Simulation summary

Compound & Space group & experiment & Method & Remark & Formation energy per atom [eV/atom] \\
\hline
CuNiCo2 & #25 & - & SevenNet-0 (machine-learned potential) & - & 0.08 \\
alpha-quartz BeF2 & P3121 & formation enthalpy = -1026.8 kJ/mol, or -3.5474 eV/atom (quartz type, 298 K) & DFT-LDA & doubtful: it includes the strain energy of another functional's geometry & -3.48 \\
ZrCS & #12 & - & PET-OMat-S (machine-learned potential) & - & -0.58 \\
CuAuLi4Sb2 & #160 & - & PET-MAD-S 1.6 (machine-learned potential) & - & -0.52 \\
Mo3Al & Immm & - & SevenNet-l3i5 (machine-learned potential) & - & -0.10 \\
Al3ScY2La2O12 & #81 & - & MACE-MPA-0+D3(BJ) (machine-learned potential) & - & -3.57 \\
beta-Ge3N4 & P63/m & Ge3N4 (phase not stated): formation enthalpy = -15.1 kcal/mol, or -0.0935 eV/atom (298 K) & GGA-PBE & doubtful: it includes the strain energy of another functional's geometry & 0.00 \\
Fe2SeO6 & #136 & - & GGA-PBEsol & not the ground state & -1.05 \\
TiZnSb2 & #160 & - & r²SCAN+rVV10 & doubtful: it includes the strain energy of another functional's geometry & -0.06 \\
ordered W0.25Mo0.75Se2 & #25 & - & GGA-PBE & doubtful: it includes the strain energy of another functional's geometry & -0.62 \\
ordered Mg0.25Zn0.75GeTe3 & #6 & - & PET-OMAD-S (machine-learned potential) & - & -0.12 \\
Th2Al & I4/mcm & - & MACE-MPA-0 (machine-learned potential) & - & -0.23 \\